First-principles data

CH$_{3}$CH(CH$_{2}$)NC(CH$_{3}$)NC(CH$_{2}$)CH$_{3}$(ads) → CH$_{3}$C(CH$_{2}$)NC(CH$_{3}$)N(ads) + CH$_{3}$CHCH$_{2}$(ads) on Cu(111)
functional: r²SCAN+rVV10//rev-vdW-DF2
remark: not checked against measurements
reaction energy with each species adsorbed separately: 0.49 eV

clean Ru(0001), reaction HfCl4 → HfCl3* + Cl* at a full inhibitor layer of butanoic acid (bound by nPrCOOH → C4H7O2* + ½ H2; 6.3 per nm²), less one molecule per cell,, 1.57 nm² cell
functional: optB88-vdW//r²SCAN+rVV10
remark: not checked against measurements; includes a rearrangement of the surface; the inhibitors move aside, over an unknown barrier
reaction energy to the adsorbed products, relative to the separated reactants: -1.56 eV

the reaction MoH2(Cp)* → MoH(Cp)* + H* on Mo(111)
functional: r²SCAN+rVV10//rev-vdW-DF2
remark: this method puts whole depositions too far uphill
reaction energy with each species adsorbed separately: -0.14 eV

otherwise H-terminated Si(110), reaction AsH2* + H* → AsH* + H2(g) (elimination from an adsorbed fragment; the group's H leaves with the other site's H) at two bonded surface atoms (Si-AsH2 and Si-H), 1.25 nm² cell
functional: rev-vdW-DF2//r²SCAN+rVV10
remark: not checked against measurements
reaction energy (to the separated products, at the best site found): 1.26 eV

reaction Zn(Me-amd)* → Zn* + Me-amd* on Rh(111), Me-amd: N,N'-dimethylacetamidinate
functional: rev-vdW-DF2
remark: this method puts whole depositions too far uphill
reaction energy with each species adsorbed separately: -0.26 eV

the reaction C2H2* → 2 CH* on Ir(111) precovered with 23.3 B per nm², 1.03 nm² cell
functional: RPBE//rev-vdW-DF2
remark: not checked against measurements; the surface itself rearranges; the layer rearranges into a higher form than its reference, and a lower one may exist; the layer rearranges into a lower form than its reference; the search may have missed a lower arrangement of the layer
reaction energy with each species adsorbed separately: -0.94 eV

non-crystalline HfO$_{2}$ with 6.7 surface OH per nm², reaction O-H* + ZrCp(NMe2)3 → O-Zr(C5H5)(NMe2)2* + HNMe2 (first ligand exchange), 1.19 nm² cell
functional: HSE06-D3(BJ)//r²SCAN+rVV10
remark: not checked against measurements; one patch of a glass that a learned potential made; other bonds change too
energy of the separated products relative to the separated reactants: -1.66 eV
energy change from separated reactants to products still adsorbed on the surface: -2.11 eV
energy of desorption of the gaseous product: 0.45 eV

reaction CHCHC(CHC)CHCH* + O* → CHCHC(CHC)CHC* + OH* on the Co(0001) surface
functional: r²SCAN+rVV10//rev-vdW-DF2
remark: not checked against measurements; its magnetic state may differ from rev-vdW-DF2's
reaction energy with each species adsorbed separately: 0.23 eV

surface dissociation step CoH(PF$_{3}$)$_{3}$* + * → Co(PF$_{3}$)$_{3}$* + H* on Co/Si-terminated CoSi(100)
functional: optB88-vdW//rev-vdW-DF2
remark: this method puts whole depositions too far uphill
reaction energy with each species adsorbed separately: 0.04 eV

non-crystalline SiO$_{2}$ with 4.1 surface OH groups per square nanometer, reaction O-H* + MoOCl4 → O-MoOCl3* + HCl at a full inhibitor layer of ethanol (bound by EtOH + OH* → C2H5O* + H2O; 3.4 per nm²), less one molecule per cell,, 1.45 nm² cell
functional: ωB97M-V//r²SCAN+rVV10
remark: not checked against measurements; one patch of a glass that a learned potential made; the slab has a lower form
reaction energy to the adsorbed products, relative to the separated reactants: -0.41 eV

amorphous SiO_x (x = 1.5) in a supercell of composition Si$_{44}$O$_{66}$, reaction Si-Si + HF → Si-F + H-Si of one molecule with one Si-Si bond, lowest found in a search over such bonds
functional: r²SCAN on r²SCAN+rVV10 geometries
remark: the same calculation in r2SCAN+rVV10 missed its lab check on reaction energies; the glass is a bond-switching model
product-state energy with the free molecule plus empty glass as the zero of energy (negative = more stable): -1.81 eV

CH$_{3}$NH(a) → CH$_{3}$N(a) + H(a) on the (110) face of CsCl-prototype RuSi terminated by both Ru and Si
functional: r²SCAN+rVV10//rev-vdW-DF2
remark: not checked against measurements
reaction energy with each species adsorbed separately: -0.22 eV

a-Si$_{3}$N$_{4}$ with 4.3 NH$_{2}$/nm² and 4.3 NH/nm², reaction [C5H7O2]* + RuCpEt(CO)2 → [C5H7O2]Ru(C5H5)Et(CO)* + CO (RuCpEt(CO)2 = dicarbonyl(cyclopentadienyl)(ethyl)ruthenium) at a full inhibitor layer of acetylacetone (enol) (bound by Hacac + NH2* → C5H7O2* + NH3; 3.4 per nm²), less one molecule per cell,, 1.16 nm² cell
functional: ωB97M-V//r²SCAN+rVV10
remark: not checked against measurements; its edge-sharing tetrahedra may be unusually reactive; one patch of a glass that a learned potential made; the separated products may be too high; the slab has a lower form
reaction energy between isolated reactants and isolated products: 0.80 eV

amorphous MoO$_{3}$ with 4.1 OH/nm² (model of the native oxide on Mo), reaction O-H* + HfCl4 → O-HfCl3* + HCl at a full inhibitor layer of aniline (bound by aniline + OH* → C6H6N* + H2O; 2.7 per nm²), less one molecule per cell,, 1.46 nm² cell
functional: rev-vdW-DF2//r²SCAN+rVV10
remark: not checked against measurements; a structure isn't fully relaxed; one patch of a glass that a learned potential made
reaction energy between isolated reactants and isolated products: -0.54 eV

the reaction CH3OH* → CH3O* + H* on N/Ti-terminated TiN(100)
functional: RPBE//rev-vdW-DF2
remark: not checked against measurements
reaction energy with each species adsorbed separately: -0.29 eV

non-crystalline Ta$_{2}$O$_{5}$ with 4.7 surface OH groups per square nanometer, reaction O-H* + MoOCl4 → O-MoOCl3* + HCl, 1.27 nm² cell
functional: rev-vdW-DF2//r²SCAN+rVV10
remark: not checked against measurements; one patch of a glass that a learned potential made; other bonds change too; the slab has a lower form
reaction energy to the adsorbed products, relative to the separated reactants: -1.70 eV
reaction energy between isolated reactants and isolated products: -1.26 eV
energy required to desorb the gaseous product: 0.45 eV

the reaction HCHO* → CH2* + O* on Mo/Si-terminated tetragonal MoSi2(110)
functional: RPBE//rev-vdW-DF2
remark: not checked against measurements
reaction energy with each species adsorbed separately: -0.84 eV

non-crystalline Al$_{2}$O$_{3}$ with 7.2 surface OH groups per square nanometer, reaction O-H* + Si2H6 → O-SiH3* + SiH4, 1.11 nm² cell
functional: rev-vdW-DF2//r²SCAN+rVV10
remark: not checked against measurements; one patch of a glass that a learned potential made; other bonds change too; the slab has a lower form
reaction energy to the adsorbed products, relative to the separated reactants: -1.49 eV
reaction energy between isolated reactants and isolated products: -1.23 eV
energy required to desorb the gaseous product: 0.25 eV

amorphous GeO2, reaction Ge-O + HF → Ge-F + H-O of one molecule with one Ge-O bond, at one 1.75 Å bond picked as typical, with the attacked Ge bonded to 4 O, and the leaving O to 2 Ge at an angle of 132° to the bond
functional: r²SCAN on r²SCAN+rVV10 geometries
remark: the same calculation in r2SCAN+rVV10 missed its lab check on reaction energies; a learned potential made the glass; the attacked bond doesn't fully break
product-state energy with the free molecule plus empty glass as the zero of energy (negative = more stable): -0.11 eV

the reaction Al(N(CH3)2)2Cl* → Al(N(CH3)2)Cl* + N(CH3)2* on Al/Rh-terminated RhAl(110)
functional: r²SCAN+rVV10//rev-vdW-DF2
remark: this method puts whole depositions too far uphill
reaction energy with each species adsorbed separately: 0.07 eV

dissociation of adsorbed CHCHCHCHC into CCHCHCHC* and H* on Al-terminated θ-CuAl$_{2}$(001)
functional: RPBE//rev-vdW-DF2
remark: not checked against measurements
reaction energy with each species adsorbed separately: 0.03 eV

the reaction Al(C2H5)* + H* → Al* + C2H6* on Al/Ni-terminated NiAl(110)
functional: rev-vdW-DF2
remark: this method puts whole depositions too far uphill
reaction energy with each species adsorbed separately: 0.58 eV

I atom transfer from adsorbed AlBrI$_{3}$ to the Al-terminated Al$_{3}$Ta(110) surface, leaving AlBrI$_{2}$*
functional: optB88-vdW//rev-vdW-DF2
remark: this method puts whole depositions too far uphill; a bond is so stretched that an adsorbate may be little more than its pieces
reaction energy with each species adsorbed separately: -0.70 eV

reaction chd* → cyclo[CH2CHCHCHCHCH]* + H* on Mo/N-terminated β-Mo2N(001), chd: 1,3-cyclohexadiene
functional: RPBE//rev-vdW-DF2
remark: not checked against measurements
reaction energy with each species adsorbed separately: -0.07 eV

adsorbate-free NiO(100), etch step *OH + *OH → *O + H2O(g) (H2O forming from OH and a neighbouring OH; once the site has reacted with 2 HCl), 1.38 nm² cell
functional: RPBE//r²SCAN+rVV10
remark: not checked against measurements; no Hubbard U; the initial surface may have a lower form
energy change of reaction through to fully separated products: 0.31 eV
reaction energy excluding product desorption: 0.68 eV

dissociation of adsorbed Ta(CH$_{3}$OH)(NH$_{2}$) to adsorbed Ta(NH$_{2}$) and CH$_{3}$OH on N-terminated ε-TaN(10$\bar{1}$1)
functional: rev-vdW-DF2
remark: this method puts whole depositions too far uphill
reaction energy with each species adsorbed separately: -0.15 eV

clean W(110), reaction AcOH → OAc* + H* (by O-H scission; AcOH = acetic acid), 1.13 nm² cell
functional: rev-vdW-DF2//r²SCAN+rVV10
remark: not checked against measurements
reaction energy to the adsorbed products, relative to the separated reactants: -2.72 eV